r2SCAN run on tetragonal MnMgLaGe2 in I-4m2 finished: elastic constant (C11) = 140 GPa, elastic constant (C12) = 36.6 GPa, elastic constant (C13) = 42.6 GPa, elastic constant (C33) = 126 GPa, elastic constant (C44) = 58.8 GPa, elastic constant (C66) = 58.7 GPa
r2SCAN run on monoclinic Co2MgY2 in C2/c finished: elastic constant (C11) = 88.3 GPa, elastic constant (C12) = 30.8 GPa, elastic constant (C13) = 41.9 GPa, elastic constant (C22) = 86.2 GPa, elastic constant (C23) = 50.6 GPa, elastic constant (C33) = 111 GPa
r2SCAN run on RbSbB2O6 in Cc finished: elastic constant (C11) = 84.5 GPa, elastic constant (C12) = 34.6 GPa, elastic constant (C13) = 79.7 GPa, elastic constant (C22) = 179 GPa, elastic constant (C23) = 24.7 GPa, elastic constant (C33) = 122 GPa
r2SCAN run on rhombohedral Hf4ScS8 in R-3m finished: elastic constant (C11) = 165 GPa, elastic constant (C12) = 36.0 GPa, elastic constant (C13) = 36.7 GPa, elastic constant (C33) = 94.5 GPa, elastic constant (C44) = 41.2 GPa, elastic constant (C14) = -10.8 GPa
r2SCAN run on cubic Cr4MgCuSe8 in F-43m finished: elastic constant (C11) = 102 GPa, elastic constant (C12) = 60.4 GPa, elastic constant (C44) = 24.1 GPa
r2SCAN run on monoclinic GaCoLa3 in C2/m finished: elastic constant (C44) = 23.6 GPa, elastic constant (C55) = 14.5 GPa, elastic constant (C66) = 18.1 GPa, elastic constant (C15) = -0.7 GPa, elastic constant (C25) = -3.6 GPa, elastic constant (C35) = -1.0 GPa
r2SCAN run on hexagonal Ru2Ba5O9Cl2 in P63/mmc finished: elastic constant (C11) = 106 GPa, elastic constant (C12) = 35.5 GPa, elastic constant (C13) = 30.7 GPa, elastic constant (C33) = 102 GPa, elastic constant (C44) = 12.6 GPa
r2SCAN run on orthorhombic ordered TiTa0.5Nb0.5 in Cmcm finished: elastic constant (C11) = 192 GPa, elastic constant (C12) = 110 GPa, elastic constant (C13) = 108 GPa, elastic constant (C22) = 204 GPa, elastic constant (C23) = 140 GPa, elastic constant (C33) = 201 GPa
r2SCAN run on orthorhombic Hf5B6 in Cmmm finished: elastic constant (C11) = 519 GPa, elastic constant (C12) = 81.0 GPa, elastic constant (C13) = 98.9 GPa, elastic constant (C22) = 399 GPa, elastic constant (C23) = 120 GPa, elastic constant (C33) = 419 GPa
r²SCAN+rVV10 run on Ba5P4 in Cmce finished: elastic constant (C44) = 16.1 GPa, elastic constant (C55) = 22.8 GPa, elastic constant (C66) = 11.3 GPa
r2SCAN run on rhombohedral SnMg3La4 in R-3m finished: elastic constant (C11) = 75.7 GPa, elastic constant (C12) = 24.4 GPa, elastic constant (C13) = 14.8 GPa, elastic constant (C33) = 84.9 GPa, elastic constant (C44) = 17.3 GPa, elastic constant (C14) = -12.1 GPa
r2SCAN run on tetragonal Al8Pd4La in I4/mmm finished: elastic constant (C11) = 253 GPa, elastic constant (C12) = 65.3 GPa, elastic constant (C13) = 66.9 GPa, elastic constant (C33) = 241 GPa, elastic constant (C44) = 64.0 GPa, elastic constant (C66) = 70.5 GPa